Relaxed structures from a DFT study of an N vacancy near the interface of amorphous Al2O3 on amorphous Si3N4

They can include metastable forms and reference structures, such as a clean host or a free molecule. Learned potentials proposed many of the starting structures, and made any amorphous part.

A periodic cell (Al52N71O78Si54, net moment 1 μB), relaxed in HSE06:
255
Lattice="11 0 0 0 11 0 0 0 22.616" pbc="T T T"
Al 8.718 5.591 0.055
Si 0.873 6.239 0.133
N 6.636 2.731 0.238
O 0.112 4.782 0.236
Si 5.866 1.184 0.251
N 4.535 4.885 0.265
N 10.728 1.97 0.404
O 0.004 7.554 0.52
N 0.12 10.266 0.472
N 2.288 3.26 0.737
Si 6.008 4.253 0.766
Si 10.145 8.919 0.809
Al 2.003 9.941 0.752
Al 8.801 2.433 0.996
Si 3.179 1.787 1.053
O 8.627 0.625 1.151
Si 3.143 4.648 1.246
N 2.201 6.071 1.158
N 1.973 0.664 1.3
Si 3.301 7.356 1.406
Si 0.307 0.709 1.511
N 6.959 9.174 1.476
N 6.097 0.616 1.833
N 8.803 6.165 1.832
N 2.469 8.714 2.016
Si 7.543 10.76 2.048
N 6.42 4.718 2.35
N 4.687 7.035 2.392
N 9.603 9.012 2.406
N 4.029 1.915 2.539
Si 5.853 8.383 2.562
N 8.825 3.253 2.707
Si 8.121 4.825 2.716
N 3.643 4.511 2.938
Si 8.664 7.612 2.855
Si 4.873 0.434 3.037
N 10.951 0.413 3.143
Si 5.049 5.474 3.149
N 4.804 9.621 3.115
N 7.042 7.526 3.455
Si 3.162 9.323 3.456
Si 3.348 2.977 3.708
Si 9.803 10.209 3.749
N 8.162 10.841 3.687
N 2.848 10.996 3.894
Si 1.344 0.925 4.049
N 1.654 2.606 3.96
N 0.276 5.055 4.224
Si 8.841 3.149 4.446
N 9.389 7.468 4.426
N 5.6 0.764 4.526
N 8.357 5.068 4.475
N 5.574 5.584 4.786
Si 10.035 5.909 4.801
Si 7.069 6.407 4.759
Si 7.207 0.507 4.956
Si 0.658 3.645 4.992
N 2.704 8.812 5.106
N 7.642 2.254 5.273
N 3.968 2.783 5.348
N 10.206 2.805 5.476
Si 2.687 10.515 5.584
N 1.154 0.303 5.66
Si 4.862 1.391 5.884
Si 8.917 7.684 6.129
N 7.248 7.319 6.186
N 7.162 10.252 6.196
Si 10.815 10.399 6.151
Si 5.149 5.468 6.443
N 1.427 3.719 6.549
N 9.963 6.394 6.451
Si 2.86 7.812 6.473
N 3.803 0.262 6.611
Si 6.29 8.732 6.636
Si 3.101 3.405 6.704
N 4.528 7.163 6.745
Si 7.156 2.886 6.818
N 9.641 0.434 6.901
N 6.042 1.593 7.147
Si 9.995 2.09 7.126
N 3.732 4.908 7.07
N 1.758 6.671 7.202
N 6.231 4.328 7.28
N 9.001 8.894 7.339
Si 8.318 10.475 7.394
N 0.51 9.428 7.453
Si 0.105 6.37 7.635
N 8.615 2.846 7.802
N 3.15 8.932 7.816
N 3.474 2.489 8.122
Si 3.53 0.8 8.216
Si 0.819 3.849 8.196
Si 2.858 5.786 8.236
Si 4.46 7.934 8.287
N 0.211 2.281 8.453
N 6.055 8.45 8.527
Si 10.259 8.843 8.464
N 10.672 4.997 8.63
Si 1.815 9.641 8.571
N 2.053 0.288 8.818
Si 6.28 1.024 8.767
N 7.596 10.893 8.911
N 10.672 7.349 8.955
Si 6.019 3.986 9.053
N 2.113 4.54 9.092
N 4.774 0.43 9.354
N 3.727 6.818 9.403
N 6.715 2.461 9.54
Si 8.293 3.198 9.465
Si 3.24 3.382 9.595
N 7.481 4.742 9.603
Si 1.161 1.471 9.676
N 9.895 9.777 9.799
N 4.651 4.242 10.024
Si 10.566 6.064 10.01
Si 6.142 8.413 10.24
N 1.561 9.107 10.196
Si 8.363 10.255 10.332
N 2.301 2.403 10.624
Al 3.006 8.071 10.711
N 9.344 3.025 10.806
O 6.261 6.701 10.813
Si 7.641 5.707 10.898
O 9.173 6.207 10.924
N 4.654 9.054 10.864
Si 0.236 9.978 10.871
Si 4.56 10.8 10.924
N 0.246 0.758 10.961
Al 4.545 5.765 11.037
O 0.713 6.011 11.112
N 7.454 8.998 11.141
Si 9.809 1.537 11.525
N 8.613 0.373 11.569
O 3.236 0.072 11.904
O 3.417 6.859 11.958
N 5.659 0.382 12.101
Al 2.658 1.721 12.293
O 10.851 9.429 12.294
Al 9.217 3.929 12.422
O 7.671 4.939 12.44
Al 7.35 0.259 12.832
O 4.969 5.144 12.816
Al 0.948 5.788 12.791
Al 7.309 8.426 12.935
O 9.771 2.244 13.145
O 3.989 2.732 13.084
O 10.588 4.632 13.221
O 2.015 4.439 13.348
Al 5.342 1.701 13.409
Al 4.754 10.181 13.375
Al 4.315 7.215 13.471
O 6.175 7.208 13.454
O 1.434 1.682 13.68
Al 9.936 9.671 13.668
Al 6.51 5.468 13.825
O 1.131 7.156 13.762
O 8.864 8.235 13.809
O 7.077 1.726 13.88
Al 0.683 3.342 13.895
Al 3.7 4.383 13.944
O 3.935 8.818 13.921
O 6.626 9.811 13.867
O 8.753 10.868 14.205
O 4.484 0.533 14.465
Al 8.801 1.67 14.786
O 3.839 6.149 14.798
O 0.318 9.855 14.782
Al 1.01 0.521 15.027
Al 0.895 8.196 15.043
O 7.874 5.963 15.088
O 5.991 4.272 15.175
O 8.748 3.382 15.428
Al 8.823 7.414 15.415
Al 7.478 10.234 15.534
O 10.511 1.228 15.691
O 0.599 3.512 15.662
O 3.407 3.674 15.668
O 10.531 7.434 15.988
O 2.34 0.124 16.102
Al 4.282 0.251 16.188
Al 7.521 4.571 16.198
Al 3.106 6.758 16.247
O 2.213 8.286 16.213
O 8.18 0.845 16.393
O 8.111 8.76 16.351
O 6.05 10.669 16.444
Al 4.975 3.47 16.5
Al 10.082 3.536 16.567
O 1.746 5.678 16.566
Al 1.984 3.933 16.684
O 4.933 1.762 16.84
O 9.791 5.15 17.193
Al 0.153 6.266 17.172
Al 9.921 0.808 17.342
Al 6.652 1.299 17.269
Al 2.346 9.729 17.272
O 6.88 3.187 17.381
O 6.8 5.675 17.587
O 3.994 10.137 17.601
O 4.148 6.818 17.672
O 9.599 2.498 17.929
O 4.586 4.133 18.104
O 9.572 10.2 18.061
Al 5.848 6.976 18.248
Al 8.217 8.963 18.248
O 1.496 3.454 18.316
O 6.37 8.614 18.327
O 0.483 0.835 18.366
O 1.334 9.3 18.599
Al 5.438 10.123 18.636
Al 6.329 4.311 18.743
O 6.733 0.412 18.839
O 0.845 6.461 18.775
O 8.965 7.448 18.889
Al 3.651 6.281 19.331
Al 10.978 10.318 19.286
Al 1.474 1.945 19.427
Al 9.207 3.202 19.463
Al 9.128 5.835 19.56
O 3.266 1.839 19.716
Al 4.034 3.411 19.681
O 7.904 4.513 19.655
O 10.321 4.545 19.726
Al 1.262 7.851 19.84
Al 1.098 4.84 19.879
O 5.355 6.228 19.88
O 2.947 4.828 19.971
O 3.072 7.782 20.007
O 8.021 9.484 20.096
O 5.721 3.468 20.225
O 4.536 10.209 20.164
Al 7.917 0.328 20.313
O 8.161 2.14 20.381
O 10.87 8.818 20.412
O 9.799 0.282 20.46
O 1.409 0.567 20.713
Al 9.22 8.26 20.673
O 1.001 3.19 20.893
Al 3.344 0.393 20.971
O 1.115 6.349 21.137
Al 7.264 3.459 21.248
O 9.076 6.531 21.208
Al 4.113 8.758 21.183
O 5.931 8.169 21.53
Al 10.939 0.538 21.711
O 6.782 0.109 21.824
Al 5.343 6.401 21.873
O 2.895 9.822 21.9
O 6.854 5.363 22.284
Al 7.073 9.299 22.265
N 4.223 1.248 22.409
O 8.784 3.841 22.363
O 8.882 8.861 22.353
O 3.919 7.494 22.488
Si 0.778 3.295 22.553

A periodic cell (Al52N71O78Si54, charge -1), relaxed in HSE06:
255
Lattice="11 0 0 0 11 0 0 0 22.616" pbc="T T T"
Si 5.845 1.131 0.224
N 6.616 2.681 0.227
O 0.14 4.752 0.247
Si 0.891 6.22 0.168
N 4.539 4.853 0.278
N 10.741 1.939 0.399
N 0.13 10.24 0.409
O 10.995 7.54 0.511
Si 10.102 8.915 0.644
Al 2.013 9.887 0.748
N 2.301 3.222 0.779
Si 6.01 4.203 0.769
Al 8.8 2.394 0.982
O 8.59 0.599 1.08
Si 3.187 1.737 1.07
N 2.232 6.057 1.186
N 1.979 0.61 1.297
Si 3.158 4.616 1.281
Si 3.373 7.324 1.435
N 6.85 9.1 1.413
Si 0.315 0.664 1.491
N 8.75 6.097 1.669
N 6.068 0.537 1.786
N 2.538 8.69 2.024
Si 7.523 10.682 1.97
N 9.353 9.106 2.121
N 6.453 4.67 2.342
N 4.763 6.99 2.429
N 4.057 1.854 2.547
Si 5.924 8.332 2.642
N 8.861 3.227 2.705
Si 8.158 4.804 2.685
Si 8.772 7.539 2.659
N 3.678 4.459 2.955
N 10.911 0.345 3.112
Si 4.918 0.382 3.053
Si 5.099 5.418 3.187
N 4.856 9.562 3.217
N 7.26 7.571 3.55
Si 3.197 9.294 3.489
Si 9.643 10.141 3.529
N 8.071 10.856 3.606
Si 3.389 2.914 3.726
N 10.037 7.363 3.793
N 2.836 10.953 3.904
N 1.702 2.482 3.986
Si 1.302 0.819 4.068
N 0.347 4.909 4.208
Si 8.929 3.097 4.45
N 8.485 5.146 4.43
N 5.626 0.722 4.552
Si 10.186 5.918 4.676
N 5.671 5.589 4.767
Si 7.184 6.403 4.833
Si 7.221 0.401 4.989
Si 0.756 3.549 5.005
Si 10.226 8.436 5.143
N 2.664 8.809 5.122
N 7.718 2.2 5.278
N 4.078 2.807 5.339
N 10.281 2.758 5.515
Si 2.703 10.505 5.604
N 1.117 0.174 5.688
Si 4.904 1.389 5.894
N 10.237 6.925 6.12
N 7.258 10.115 6.254
N 7.027 6.929 6.425
Si 10.935 10.229 6.445
N 1.615 3.737 6.484
Si 5.392 5.754 6.474
Si 2.869 7.884 6.517
N 3.792 0.309 6.615
Si 3.306 3.532 6.696
N 4.494 7.341 6.722
Si 7.199 2.857 6.81
N 9.705 0.374 6.927
N 6.115 1.528 7.145
Si 10.043 2.055 7.146
N 3.93 5.047 7.086
Si 7.2 8.449 7.125
N 1.788 6.747 7.227
N 6.275 4.266 7.256
Si 0.097 6.549 7.518
Si 8.333 10.559 7.509
N 8.646 2.782 7.826
N 8.73 8.9 7.789
N 3.122 9.04 7.881
N 0.434 9.474 7.867
Si 0.91 3.908 8.047
N 3.578 2.557 8.124
Si 3.551 0.86 8.223
Si 2.944 5.875 8.202
Si 4.502 8.066 8.244
N 10.686 5.044 8.338
N 0.285 2.354 8.41
N 6.123 8.466 8.598
Si 10.114 8.813 8.729
Si 6.294 1.078 8.81
Si 1.834 9.704 8.762
N 2.096 0.365 8.891
N 7.641 0.025 9.027
Si 6.011 4.021 8.987
N 2.15 4.609 9.013
N 10.619 7.295 9.005
N 4.793 0.462 9.366
N 3.779 6.923 9.403
Si 8.281 3.215 9.458
N 7.48 4.794 9.544
N 6.695 2.525 9.566
Si 3.263 3.458 9.582
Si 1.182 1.571 9.686
Si 10.612 5.906 9.885
N 4.673 4.316 10.012
N 9.891 9.712 10.111
Si 6.153 8.47 10.306
N 1.608 9.18 10.379
Si 8.369 10.34 10.452
N 2.32 2.506 10.634
Al 3.059 8.136 10.739
N 9.362 3.094 10.797
O 6.271 6.763 10.834
Si 7.585 5.722 10.862
N 4.677 9.125 10.913
Si 4.575 10.876 10.945
N 0.244 0.869 10.95
O 0.696 5.774 11.05
Al 4.528 5.826 11.01
O 9.24 5.924 10.96
Si 0.292 10.092 11.017
N 7.443 9.064 11.222
Si 9.832 1.644 11.6
N 8.622 0.488 11.656
O 3.253 0.153 11.924
O 3.391 6.889 11.959
N 5.672 0.443 12.128
Al 9.298 4.327 12.165
Al 2.646 1.797 12.312
O 7.604 5.019 12.414
O 0.044 9.75 12.535
O 4.926 5.202 12.817
Al 0.957 5.778 12.762
Al 7.346 0.315 12.886
Al 7.285 8.472 12.987
O 3.996 2.777 13.1
O 9.908 2.301 13.202
O 10.544 4.743 13.27
Al 5.34 1.746 13.442
O 1.954 4.406 13.361
Al 4.726 10.224 13.369
Al 4.291 7.234 13.475
O 6.153 7.247 13.492
O 1.451 1.692 13.72
O 1.093 7.201 13.676
Al 6.472 5.492 13.812
O 8.879 8.265 13.794
Al 9.93 9.727 13.772
O 7.072 1.77 13.941
Al 0.532 3.312 13.887
Al 3.651 4.4 13.941
O 3.92 8.847 13.913
O 6.607 9.855 13.902
O 8.73 10.912 14.25
O 4.477 0.564 14.479
Al 8.811 1.731 14.808
O 3.78 6.163 14.787
Al 0.995 0.513 15.034
Al 0.871 8.169 15.024
O 0.248 9.83 14.976
O 7.854 5.965 15.081
O 5.945 4.288 15.159
Al 8.809 7.412 15.391
O 8.738 3.417 15.513
Al 7.461 10.28 15.551
O 10.506 1.251 15.7
O 0.522 3.57 15.675
O 3.378 3.684 15.669
O 10.515 7.358 15.956
O 2.333 0.114 16.098
Al 4.251 0.252 16.194
Al 7.458 4.564 16.178
O 2.185 8.26 16.202
Al 3.09 6.749 16.257
O 8.104 8.775 16.309
O 8.164 0.868 16.423
Al 4.941 3.466 16.507
O 6.029 10.685 16.462
O 1.736 5.674 16.604
Al 10.056 3.565 16.66
Al 1.946 3.919 16.669
O 4.881 1.76 16.867
Al 0.155 6.278 17.201
Al 9.918 0.8 17.339
Al 6.617 1.31 17.285
Al 2.318 9.711 17.257
O 6.812 3.19 17.359
O 9.776 5.173 17.37
O 6.794 5.666 17.564
O 3.972 10.104 17.582
O 4.146 6.81 17.657
O 9.596 2.472 17.977
O 9.587 10.175 18.017
O 4.553 4.151 18.104
Al 5.847 6.966 18.228
Al 8.212 8.955 18.187
O 0.493 0.795 18.347
O 1.493 3.409 18.297
O 6.356 8.601 18.274
O 1.343 9.258 18.606
Al 5.421 10.104 18.61
Al 6.309 4.321 18.748
O 6.693 0.407 18.841
O 0.803 6.431 18.819
O 8.961 7.426 18.79
Al 3.662 6.214 19.3
Al 10.968 10.278 19.265
Al 1.482 1.909 19.401
Al 9.181 5.754 19.363
Al 9.21 3.138 19.534
O 7.915 4.454 19.602
O 3.27 1.793 19.686
Al 4.019 3.37 19.663
O 10.339 4.46 19.784
O 5.372 6.15 19.833
Al 1.092 4.811 19.939
Al 1.267 7.818 19.866
O 2.937 4.789 19.977
O 3.084 7.709 20.003
O 8.024 9.463 19.989
O 4.518 10.162 20.144
O 5.702 3.428 20.203
Al 7.895 0.279 20.293
O 9.799 0.264 20.432
O 8.12 2.08 20.391
O 10.844 8.773 20.388
Al 9.182 8.181 20.552
O 1.414 0.536 20.69
O 1.051 3.151 20.918
Al 3.33 0.347 20.956
O 9.072 6.454 21.067
Al 7.227 3.412 21.235
O 1.139 6.328 21.171
Al 4.11 8.705 21.164
O 5.928 8.096 21.429
Al 10.944 0.534 21.681
O 6.752 0.037 21.792
Al 5.341 6.342 21.855
O 2.877 9.76 21.876
O 6.841 5.275 22.214
O 8.831 8.794 22.214
Al 7.02 9.222 22.23
O 8.789 3.766 22.305
N 4.201 1.211 22.389
Al 8.704 5.523 22.533
O 3.967 7.464 22.506
Si 0.804 3.262 22.575

A periodic cell (Al52N71O78Si54, charge -1), relaxed in HSE06:
255
Lattice="11 0 0 0 11 0 0 0 22.616" pbc="T T T"
Si 0.895 6.237 0.149
Si 5.879 1.155 0.243
N 6.642 2.707 0.232
O 0.145 4.77 0.218
N 4.548 4.867 0.273
N 10.752 1.963 0.357
N 0.143 10.264 0.411
O 0.021 7.56 0.508
Si 10.138 8.936 0.728
Al 2.02 9.909 0.724
N 2.312 3.243 0.768
Si 6.021 4.226 0.767
Al 8.809 2.405 0.976
O 8.613 0.608 1.115
Si 3.212 1.763 1.054
N 2.008 0.635 1.244
N 2.227 6.059 1.171
Si 3.167 4.633 1.279
Si 3.344 7.336 1.404
N 6.916 9.143 1.419
Si 0.348 0.713 1.454
N 8.808 6.118 1.714
N 6.099 0.578 1.819
N 2.515 8.7 1.993
Si 7.549 10.711 2.02
N 6.451 4.7 2.341
N 9.5 9.089 2.267
N 4.725 7.008 2.396
N 4.054 1.872 2.547
Si 5.896 8.351 2.567
N 8.836 3.221 2.682
Si 8.162 4.809 2.678
Si 8.731 7.576 2.716
N 3.688 4.481 2.967
Si 4.908 0.392 3.052
N 10.937 0.465 3.055
N 4.842 9.58 3.141
Si 5.105 5.461 3.17
N 7.144 7.51 3.419
Si 3.194 9.289 3.454
Si 3.372 2.926 3.722
Si 9.788 10.265 3.662
N 8.108 10.812 3.669
N 2.843 10.942 3.898
N 1.698 2.491 4.008
Si 1.309 0.818 4.06
N 0.328 4.909 4.122
N 9.653 7.367 4.122
Si 8.857 3.118 4.431
N 8.43 5.054 4.437
N 5.611 0.702 4.563
Si 10.152 5.849 4.701
N 5.679 5.64 4.795
Si 7.21 6.442 4.77
Si 7.218 0.428 5.006
Si 0.688 3.552 4.972
N 2.729 8.742 5.08
N 7.648 2.226 5.269
N 4.025 2.786 5.349
N 10.221 2.751 5.471
N 1.039 0.038 5.604
Si 2.644 10.435 5.588
Si 9.392 7.958 5.76
Si 4.859 1.362 5.896
Si 10.612 10.11 6.046
N 7.629 7.398 6.098
N 10.177 6.509 6.287
Si 5.165 5.508 6.419
N 7.186 10.24 6.356
N 1.468 3.694 6.516
Si 2.887 7.786 6.461
N 3.745 0.267 6.595
Si 3.141 3.411 6.69
N 4.566 7.203 6.714
Si 7.159 2.881 6.798
N 9.639 0.37 6.885
Si 10.009 2.026 7.105
N 3.757 4.925 7.058
Si 7.143 8.621 7.133
N 6.032 1.607 7.171
N 6.257 4.362 7.251
N 1.788 6.687 7.25
Si 0.112 6.439 7.627
N 0.349 9.359 7.575
Si 8.305 10.639 7.591
N 8.616 2.801 7.795
N 3.112 8.953 7.795
N 8.589 8.97 7.977
N 3.479 2.486 8.114
Si 0.839 3.848 8.136
Si 3.489 0.789 8.206
Si 2.888 5.798 8.244
Si 4.476 7.979 8.224
N 0.219 2.288 8.434
N 10.684 5 8.547
N 6.077 8.422 8.565
Si 10.111 8.833 8.641
Si 1.725 9.613 8.569
N 2.015 0.272 8.809
Si 6.236 1.124 8.825
Si 6.022 4.073 9.014
N 10.575 7.308 9.015
N 7.604 0.114 9.091
N 2.121 4.539 9.066
N 4.745 0.462 9.364
Si 8.286 3.218 9.441
N 3.764 6.864 9.389
N 7.507 4.811 9.55
N 6.674 2.57 9.555
Si 3.255 3.392 9.578
Si 1.166 1.489 9.665
N 4.647 4.304 9.989
Si 10.596 5.971 9.992
N 9.938 9.802 9.994
N 1.581 9.124 10.237
Si 6.161 8.431 10.284
Si 8.388 10.314 10.426
N 2.337 2.404 10.611
Al 3.036 8.113 10.689
N 9.331 3.037 10.795
O 6.279 6.729 10.833
Si 7.622 5.699 10.901
N 4.681 9.092 10.877
Si 4.575 10.837 10.934
N 0.285 0.831 11.003
Al 4.529 5.802 11.025
O 9.243 5.95 11.034
Si 0.313 10.039 10.962
O 0.748 5.928 11.093
N 7.465 9.026 11.18
Si 9.839 1.593 11.579
N 8.678 0.391 11.703
O 3.414 6.903 11.946
O 3.264 0.085 11.954
N 5.678 0.434 12.104
Al 2.633 1.742 12.303
Al 9.263 4.133 12.29
O 7.601 4.944 12.435
O 0.036 9.567 12.443
O 4.935 5.175 12.805
Al 0.96 5.805 12.793
Al 7.347 0.307 12.887
Al 7.292 8.47 12.966
O 3.978 2.759 13.078
O 9.851 2.352 13.171
O 10.562 4.734 13.258
Al 5.341 1.75 13.415
O 1.973 4.423 13.355
Al 4.711 10.237 13.361
O 6.159 7.24 13.466
Al 4.295 7.251 13.467
O 1.432 1.698 13.71
O 1.155 7.188 13.744
Al 9.931 9.751 13.689
Al 6.476 5.491 13.815
O 8.876 8.287 13.79
O 7.074 1.779 13.916
Al 0.579 3.342 13.891
Al 3.664 4.397 13.932
O 3.937 8.854 13.931
O 6.62 9.857 13.887
O 8.745 10.924 14.266
O 4.489 0.578 14.472
Al 8.802 1.735 14.821
O 3.812 6.169 14.78
O 0.263 9.877 14.892
Al 0.997 0.54 15.048
Al 0.876 8.218 15.028
O 7.866 5.988 15.075
O 5.967 4.299 15.163
Al 8.819 7.44 15.389
O 8.748 3.433 15.494
Al 7.479 10.281 15.551
O 10.507 1.28 15.702
O 0.552 3.579 15.671
O 3.397 3.692 15.662
O 10.524 7.41 15.963
O 2.344 0.138 16.098
Al 4.273 0.273 16.19
Al 7.483 4.593 16.183
Al 3.099 6.778 16.235
O 2.196 8.296 16.201
O 8.11 8.785 16.326
O 8.173 0.891 16.426
Al 4.961 3.486 16.506
O 6.046 10.704 16.454
Al 10.073 3.582 16.64
O 1.751 5.698 16.587
Al 1.969 3.946 16.668
O 4.902 1.781 16.864
Al 0.166 6.302 17.186
Al 9.923 0.827 17.346
Al 6.634 1.331 17.287
O 9.793 5.192 17.326
Al 2.342 9.738 17.26
O 6.835 3.213 17.365
O 6.81 5.692 17.562
O 4.16 6.835 17.641
O 3.993 10.133 17.583
O 9.607 2.504 17.97
O 9.591 10.201 18.026
O 4.571 4.172 18.101
Al 5.859 6.992 18.219
Al 8.229 8.973 18.213
O 0.503 0.825 18.337
O 1.512 3.439 18.293
O 6.376 8.626 18.292
O 1.355 9.288 18.597
Al 5.441 10.128 18.612
Al 6.325 4.35 18.748
O 6.721 0.423 18.84
O 0.828 6.46 18.8
O 8.981 7.453 18.821
Al 3.676 6.249 19.289
Al 10.989 10.307 19.261
Al 1.499 1.935 19.398
Al 9.186 5.797 19.414
Al 9.223 3.177 19.523
O 7.927 4.493 19.611
O 3.288 1.822 19.689
Al 4.036 3.401 19.666
O 10.353 4.501 19.769
O 5.386 6.188 19.829
Al 1.112 4.84 19.916
Al 1.285 7.846 19.854
O 2.957 4.822 19.968
O 3.101 7.747 19.984
O 8.037 9.481 20.036
O 4.546 10.191 20.144
O 5.72 3.463 20.206
Al 7.915 0.311 20.299
O 9.811 0.291 20.419
O 8.138 2.115 20.384
O 10.871 8.807 20.387
Al 9.219 8.221 20.604
O 1.427 0.552 20.673
O 1.071 3.18 20.894
Al 3.356 0.374 20.957
O 9.092 6.49 21.105
Al 7.249 3.444 21.239
O 1.151 6.355 21.153
Al 4.132 8.73 21.158
O 5.945 8.129 21.466
Al 10.958 0.54 21.669
O 6.783 0.075 21.8
Al 5.354 6.368 21.859
O 2.9 9.787 21.862
O 6.858 5.31 22.232
Al 7.067 9.264 22.231
O 8.801 3.797 22.306
O 8.877 8.828 22.274
N 4.24 1.236 22.388
Si 0.818 3.284 22.549
O 3.953 7.472 22.479
Al 8.733 5.551 22.571
